We ran HSE06 on MgMn4O8 [Pm] and found that its calculated VBM–CBM gap is 2.57 eV. We ran r2SCAN+rVV10 on Zr2AsS2 [R-3m] and found that its calculated VBM–CBM gap is 0.00 eV.